At the DD-PBE0 level, F_i in amorphous InGaZnO4 with a low mass density of 5.24 g/cm³ (site where it relaxes to a fluoride ion in the -1 charge state, d(F–Ga) = 2.11 Å, d(F–In) = 2.17, 2.25 Å, E_F = E_C, μ_F = ½E(F2)) (remark: a learned potential made the glass; not checked against measurements; one site in one model) shows a formation energy (charge -1) of -3.39 eV.
At the r2SCAN on r2SCAN+rVV10 geometries level, an N atom (in C6H16MoN3; bonded to H and Mo; accepting an H bond from O) of the adsorbed product of the step O-Mo(NtBu)2(NMe2)* → O-Mo(NtBu)(NMe2)(NH)* + Me2C=CH2 (earlier: Mo(NtBu)2(NMe2)2 binds at O-H and loses NMe2 as HNMe2) on α-cristobalite SiO2 (101) with silanol number α_OH = 4.9 nm⁻² (single silanols) (coverage 0.61 × 10¹⁴ cm⁻²) (remark: the product may have lower forms) shows a Bader charge of N (ground state) of -1.18 e, a Bader charge of N (with the core hole, counting its charge) of -1.13 e and an adsorbate's gain of Bader electrons with the core hole (which overstates the charge transfer) of 0.19.